DFT results

Within r²SCAN, LaNi2Al (P63/mmc) is found to have a mean Bader charge (La) of 1.38 e, a mean Bader charge (Ni) of -1.37 e and a mean Bader charge (Al) of 1.35 e.

Na5EuTaP4 (Cc) was studied in r²SCAN, where its mean Bader charge (Na) equals 0.82 e, its mean Bader charge (Eu) equals 1.36 e, its mean Bader charge (Ta) equals 1.48 e and its mean Bader charge (P) equals -1.74 e.

Within r²SCAN, TmPdSn (P-62m, hexagonal) is found to have a mean Bader charge (Tm) of 1.62 e, a mean Bader charge (Pd) of -1.35 e and a mean Bader charge (Sn) of -0.28 e.

Within r²SCAN, SrMgAg$_{4}$ (F-43m, cubic) is found to have a mean Bader charge (Sr) of 1.33 e, a mean Bader charge (Mg) of 1.18 e and a mean Bader charge (Ag) of -0.63 e.

Fe2Rh4InAl (P4/mmm) was studied in r²SCAN, where its mean Bader charge (Fe) equals 0.71 e, its mean Bader charge (Rh) equals -1.00 e, its mean Bader charge (In) equals 0.61 e and its mean Bader charge (Al) equals 1.99 e.

Within r²SCAN, Ca$_{2}$Ni$_{4}$AlSi$_{3}$ (P-4m2, tetragonal) is found to have a mean Bader charge (Ca) of 1.38 e, a mean Bader charge (Ni) of -0.98 e, a mean Bader charge (Al) of 1.65 e and a mean Bader charge (Si) of -0.17 e.

Within r²SCAN, Y$_{3}$Rh$_{2}$Si$_{2}$ (Pbcm, orthorhombic) is found to have a mean Bader charge (Y) of 1.60 e, a mean Bader charge (Rh) of -1.56 e and a mean Bader charge (Si) of -0.85 e.

Within r²SCAN+rVV10, LiTl$_{2}$GeCl$_{5}$ (Cmc2$_{1}$, orthorhombic) is found to have a mean Bader charge (Li) of 0.90 e, a mean Bader charge (Tl) of 0.75 e, a mean Bader charge (Ge) of 1.16 e and a mean Bader charge (Cl) of -0.71 e.

Within r²SCAN+rVV10, Sr$_{2}$Au$_{4}$SnSb$_{3}$ (P-4m2, tetragonal) is found to have a mean Bader charge (Sr) of 1.47 e, a mean Bader charge (Au) of -0.83 e, a mean Bader charge (Sn) of 0.32 e and a mean Bader charge (Sb) of 0.02 e.

Within r²SCAN, La$_{2}$W$_{3}$Si$_{4}$ (P2$_{1}$/c, monoclinic) is found to have a mean Bader charge (La) of 1.28 e, a mean Bader charge (W) of 0.18 e and a mean Bader charge (Si) of -0.77 e.

Within r²SCAN, Co$_{4}$Ni$_{7}$Rh (P-1, triclinic) is found to have a mean Bader charge (Co) of 0.18 e, a mean Bader charge (Ni) of -0.05 e and a mean Bader charge (Rh) of -0.37 e.

Within r²SCAN+rVV10, CsTlB$_{2}$Cl$_{8}$ (R-3, rhombohedral) is found to have a mean Bader charge (Cs) of 0.88 e, a mean Bader charge (Tl) of 0.81 e, a mean Bader charge (B) of 2.04 e and a mean Bader charge (Cl) of -0.72 e.

La$_{4}$ZnGa$_{3}$ (I4/mmm, tetragonal) was studied in r²SCAN, where its mean Bader charge (La) equals 1.20 e, its mean Bader charge (Zn) equals -0.94 e and its mean Bader charge (Ga) equals -1.29 e.

Within r²SCAN+U, RbBa$_{2}$Ni$_{2}$F$_{11}$ (I4/mmm, tetragonal) is found to have a mean Bader charge (Rb) of 0.95 e, a mean Bader charge (Ba) of 1.74 e, a mean Bader charge (Ni) of 1.72 e and a mean Bader charge (F) of -0.72 e.

Ca$_{3}$Ag$_{2}$Ge$_{3}$ (Cmcm, orthorhombic) was studied in r²SCAN, where its mean Bader charge (Ca) equals 1.39 e, its mean Bader charge (Ag) equals -0.62 e and its mean Bader charge (Ge) equals -0.97 e.

ZnMnBr4 (R-3m) was studied in r²SCAN+U+rVV10, where its mean Bader charge (Zn) equals 1.09 e, its mean Bader charge (Mn) equals 1.35 e and its mean Bader charge (Br) equals -0.61 e.

Within r²SCAN+U, TlFeIrO$_{6}$ (P312, trigonal) is found to have a mean Bader charge (Tl) of 1.71 e, a mean Bader charge (Fe) of 1.95 e, a mean Bader charge (Ir) of 2.27 e and a mean Bader charge (O) of -0.99 e.

HoNiSi2 (Cmcm) was studied in r²SCAN, where its mean Bader charge (Ho) equals 1.60 e, its mean Bader charge (Ni) equals -1.02 e and its mean Bader charge (Si) equals -0.29 e.

Ag$_{5}$Au$_{2}$Ge (Pbam, orthorhombic) was studied in r²SCAN, where its mean Bader charge (Ag) equals 0.12 e, its mean Bader charge (Au) equals -0.40 e and its mean Bader charge (Ge) equals 0.22 e.

Rb$_{2}$U$_{2}$SnSe$_{6}$ (C2/m, monoclinic) was studied in r²SCAN+rVV10, where its mean Bader charge (Rb) equals 0.81 e, its mean Bader charge (U) equals 1.95 e, its mean Bader charge (Sn) equals 0.96 e and its mean Bader charge (Se) equals -1.08 e.

VSiO$_{3}$ (C2/c, monoclinic) was studied in r²SCAN+U, where its mean Bader charge (V) equals 1.55 e, its mean Bader charge (Si) equals 3.31 e and its mean Bader charge (O) equals -1.62 e.

Y$_{4}$In (C2/m, monoclinic) was studied in r²SCAN, where its mean Bader charge (Y) equals 0.56 e and its mean Bader charge (In) equals -2.24 e.

MnAgAuGa (P-4m2, tetragonal) was studied in r²SCAN, where its mean Bader charge (Mn) equals 0.91 e, its mean Bader charge (Ag) equals -0.26 e, its mean Bader charge (Au) equals -1.00 e and its mean Bader charge (Ga) equals 0.36 e.

Within r²SCAN, o-triiron boride is found to have a mean Bader charge (Fe) of 0.29 e and a mean Bader charge (B) of -0.87 e.